Calculated properties

At the r2SCAN on HSE06 geometries level, Zr on Al's site next to interstitial H in wurtzite AlN [P63mc] (charge -1, spin 1/2, about Cs symmetry, nucleus: N with 4 Al at 1.83 to 1.92 Å, 3.63 Å from the atom with the most spin) (remark: in a test radical the isotropic part was over 25% off the all-electron value) shows an isotropic ¹⁴N hyperfine coupling a of 12.0 MHz and an axial ¹⁴N hyperfine coupling b (A∥ = a + 2b) of 0.96 MHz.
At the DFT-HSE06 level, interstitial H near the HfO₂/Ga-terminated GaAs(001) interface (0.7 Å into the amorphous HfO2 from interface 2, the lower cation-terminated (001) face of GaAs against HfO2, bonded to 1 O at charge +1, bonded to 1 O at charge -1) (remark: one site in one model; a metastable level; the H stays a proton, with its electrons on the stack's own atoms; this method missed its lab check) shows a transition level above valence band of GaAs (0/-1) of 1.09 eV, a transition level below conduction band of GaAs (0/-1) of 0.16 eV, a transition level above valence band of amorphous HfO2 (0/-1) of 3.28 eV and a transition level below conduction band of amorphous HfO2 (0/-1) of 2.27 eV.
At the level of a mean-field microkinetic model on optB88-vdW//rev-vdW-DF2 (worse than guessing on published processes), thermal ALD of RhAl on Al/Rh-terminated RhAl(110) from Rh(Me-amd)(CO)2, then AlH3(N(CH3)3) (doses: 10 Pa for 2 s then 100 Pa for 10 s, with 5 s purges, Me-amd: N,N'-dimethylacetamidinate) (remark: this model missed its lab check; growth from the precursor alone may be false; the precursor already loosens a ligand as it lands; the model has no sink for the precursor's carbon, so any that stays limits growth; unlimited, CVD-like growth from an endless supply of gas, off the film's composition, with solid C favoured; the co-reactant alone keeps depositing its own metal; not yet steady) shows a net Al growth per cycle (100 °C) of 120 atoms/nm² and a net Rh growth per cycle (100 °C) of 1.7 atoms/nm².
At the DFT-r2SCAN level, Mg on C's site next to interstitial H in C [Fd-3m] (charge 0, Cs symmetry, local vibrational mode: the highest of 2, mainly a stretch of C-H) (remark: may depend on the cell's size and k-points) shows a share of the mode's kinetic energy (on the defect's H) of 0.95, a share of the mode's kinetic energy (on a C 1.04 Å from the defect's H) of 0.05 and an angle of the motion from a ⟨111⟩ direction (for the defect's H) of 6 degrees.
According to ωB97M-V/SMD//B3LYP-D4, the first transition state in the aqueous cleavage of the Si-N bond of Si(NH2)3-NHBH2 (a cluster model of SiBN) by HF2⁻ (3 further explicit waters, etchant at 1 mol/L, associative path; at this point: Si-F forms and H transfer) has a Si-N Wiberg bond order (bond to the leaving group) of 0.61, an intrinsic atomic orbital charge on the central Si of 1.73 e, an intrinsic atomic orbital charge on the leaving N of -0.93 e and a Si-F Wiberg bond order (forming bond) of 0.25.
According to DFT-r2SCAN, diffusion of the pair of substitutional Cl and a vacancy on Si sites in bulk fluorite CoSi2 (remark: not checked against measurements) has a migration barrier of 1.94 eV.
At the DFT-r2SCAN level, an O atom (bonded to 1 In and 3 Zn; 3.98 Å from the defect) at interstitial H (charge +1; as a hydroxyl; nearest metals Zn at 2.4 Å, Zn at 2.4 Å, Zn at 2.5 Å, Zn at 2.6 Å and Zn at 2.7 Å) in amorphous In-Zn-O with In:Zn = 1:5 (remark: such values missed their lab check; a learned potential made the glass; includes a lasting rearrangement of the glass) shows a quadrupole coupling C_Q of ¹⁷O of -2.97 MHz and a field-gradient asymmetry η of 0.34.
According to DD-r2SCAN + one-dimensional multiphonon theory with HSE06 coupling, Ag_Si in 3C-SiC [F4̄3m] (total magnetic moment 2 μB for q = +1 and 3 μB for q = 0) (remark: such values missed their lab check badly, and real capture can be far faster) has a direct multiphonon capture cross-section at 300 K (hole capture at charge 0) of 4.5e-16 cm².
According to RPBE on r2SCAN geometries, Y diffusion via vacancies in ZrSi₂ [Cmcm] (on Zr's site, paired with a Zr vacancy, axes c < a < b) (remark: the same calculation in r2SCAN missed its lab check) has an activation energy of diffusion at a fixed vacancy concentration of 4.78 eV.
At the HSE06 on r2SCAN geometries level, an extra La atom in amorphous SiO2 of low density (Fermi level at mid-gap) (remark: not checked against measurements; the glass is a bond-switching model; a higher charge may be more stable) shows a most stable charge state of 1 e.
According to r2SCAN+rVV10 on r2SCAN geometries, one impact of a neutral 25 eV Kr atom on bare Ru(0001) (incident along the normal, on a line that passes 0.77 Å from Ru at the top and 1.30 Å from Ru 2.0 Å below the top, slab at 0 K, at the moment of the greatest force on the projectile) (remark: not checked against measurements; one trajectory, not a mean) has a potential energy (relative to the slab at rest and the projectile far away) of 12.62 eV.
According to r2SCAN+rVV10, K_Ga in zinc blende GaSb [F4̄3m] has a unpaired electrons (charge 0) of 0.0, a unpaired electrons (charge -1) of 1, a unpaired electrons (charge -2) of 0.0 and a local moment on the K atom (charge -1, in its PAW sphere) of 0.02 μB.
At the PBEsol ΔSCF on r2SCAN+rVV10 geometries level, a C atom (in C16H41N4Nb; bonded to 3 H and C; one of 9 alike) of reacted Nb(NtBu)(NEt2)3 (turned into C16H41N4Nb (with H2 from the slab, on O)) on silanol-terminated SiO₂ (α-cristobalite, (101) face) with 4.9 single ≡Si–OH sites per nm² (coverage 0.61 × 10¹⁴ cm⁻²) (remark: not checked against measurements; other products may be lower) shows a core-level C 1s binding-energy shift (relative to C bonded to 3 H and C in gaseous Nb(NtBu)(NEt2)3, a mean over 9 such atoms) of 0.65 eV.
At the DFT (LDA) level, lithium and titanium co-doped AlN, rocksalt phase, at 8.33% and 16.7% of the cation sites, respectively (relaxed lattice parameters and positions (zero stress), one Al₃₆Ti₈Li₄N₄₈ SQS, no configurational averaging) (remark: the same calculation in r2SCAN+rVV10 missed its lab check) shows an energy relative to the wurtzite phase of 9.1 meV per formula unit.
According to a mean-field microkinetic model on r2SCAN+rVV10//rev-vdW-DF2 (worse than guessing on published processes), thermal ALD of CuAl on Al/Cu-terminated η2-CuAl(001) (axes b < c < a) from [Cu(iPr-amd)]2, then Al(CH3)3, then H2 (doses: 10 Pa for 2 s then 100 Pa for 10 s then 100 Pa for 10 s, with 5 s purges, iPr-amd: N,N'-diisopropylacetamidinate) (remark: this model missed its lab check; growth from the precursor alone may be false; the precursor already loosens a ligand as it lands; the model has no sink for the precursor's carbon, so any that stays limits growth; saturation is unsure, as dense layers rebuild the surface; no growth of CuAl; that may be false, as this functional puts deposition too far uphill; not yet steady) has a net Al growth per cycle (100 °C) of -0.013 atoms/nm² and a net Cu growth per cycle (100 °C) of 0.036 atoms/nm².
At the HSE06-D3(BJ)//r2SCAN+rVV10 level, the reaction SiH3* → SiH2* + H* (decomposition of an adsorbed fragment; the group's H moves to a surface Si atom that is three or more bonds from its site) at the two atoms of one dimer (Si-SiH3 and Si-H) on otherwise adsorbate-free Si(001) 2×1 surface with one Ge atom in the subsurface directly under the adsorption site (surface cell area 2.36 nm²) (remark: r2SCAN+rVV10 missed its lab check on barriers; a bare dimer is flat rather than buckled in some state; a spin crossing wasn't calculated; a structure isn't fully relaxed) shows an activation barrier of 1.03 eV and a reverse barrier of 0.42 eV.
At the DFT-PBEsol level, the band of the umbrella of CH3 bonded to N (mixed with the antisymmetric deformation of CH3 bonded to N; 2 modes per cell) at the reacting site after the step SiMe3(NMe2) → SiMe3* + NMe2* on W(110), with half a layer of O in threefold hollows (2×1) (1.1 nm² cell) (remark: such values missed their lab check in r2SCAN+rVV10; the product may have lower forms) shows a harmonic wavenumber (intensity-weighted mean) of 1325 cm-1.
According to r2SCAN+rVV10, a single Ru adatom at a B step (with a triangular microfacet) of Re(0001) (remark: this method missed its lab check on metal adatoms) has an adsorption energy at the step's foot, from the free atom (negative if bound) of -6.378 eV.
According to LAK ΔSCF on r2SCAN geometries, a Ga atom (with a share of the trapped electrons; neighbours O at 1.85, 1.93 and 1.96 Å; nearest metal Ga at 2.58 Å; 1.58 Å from the defect) at an O vacancy holding one H (charge -1; as H on metal; the missing O was bonded to 2 Ga and 1 Zn; nearest metals Ga at 1.4 Å, Ga at 1.6 Å, Zn at 1.7 Å, Zn at 3.2 Å and Zn at 3.3 Å) in amorphous Ga-Zn-O with Ga:Zn = 1:5 (remark: not checked against measurements; a learned potential made the glass; it may ionize in a larger cell; metals trap two of the electrons, and in HSE06 such forms are almost never as stable as charge +1; without the cell's charged background, about 0.2 eV higher per unit of positive charge) has a core-level Ga 2p binding-energy shift (relative to its element's mean in the defect-free film) of -0.60 eV.
At the r2SCAN+rVV10 level, HNMe2-adsorbed clean Ag(111) slab (non-dissociative adsorption, θ = 0.87 nm⁻²) shows a shortest bond from adsorbate N to surface Ag of 2.41 Å and a largest change in C-N bond length on adsorption of 0.013 Å.
At the LDA on r2SCAN+rVV10 geometries level, a free-standing (010) film of 6 cation layers cut from non-polar orthorhombic (Pbcn) ZrO2 (indexed on a 5.0 × 5.6 × 5.2 Å cell, with 2 H2O taken up on each face per 26 Å² cell) (remark: not checked against measurements; the Pbcn crystal isn't quite a minimum; it may have no barrier to the lower form; sensitive to the arrangement of H; only metastable) shows a magnitude of the difference between its faces' vacuum levels of 0.01 eV.
According to DFT-PBEsol, the band of the Si-C stretch of CH3 bonded to Si (mixed with the wag of SiH2 bonded to C and Si; one mode per cell) at the reacting site after the step SiH3CH3(g) → SiH2CH3* + H* (at the two atoms of one dimer (bare Si and bare Si)) on bare Si₀.₂₅Ge₀.₇₅(001)-2×1 (2.5 nm² supercell) (remark: not checked against measurements; the product may have lower forms; rough, from few k-points) has an infrared intensity (per cell, summed over both in-plane directions) of 15 km/mol.
According to DD-RSH-CAM, Ti_In in InAl₃P₄ [P4̄3m] (ordered alloy) (remark: this method missed its lab check on levels) has a zero phonon line (electron capture at charge +1) of 1.77 eV, a relaxation energy (electron capture at charge +1) of 0.26 eV, a mean phonon energy (electron capture at charge +1) of 45 meV, a lower bound on the Huang Rhys factor (electron capture at charge +1) of 5.7, a classical barrier to nonradiative capture (electron capture at charge +1) of 2.25 eV and an emission peak if radiative (electron capture at charge +1) of 1.52 eV.
At the DFT-r2SCAN level, Mn on Zr's site in Pb2ZrTiO6 [R3m] shows a unpaired electrons (charge +3) of 0.0, a unpaired electrons (charge +2) of 1, a unpaired electrons (charge 0) of 3, a unpaired electrons (charge -1) of 4, a unpaired electrons (charge -2) of 5 and a local moment on the Mn atom (charge +2, in its PAW sphere) of 1.41 μB.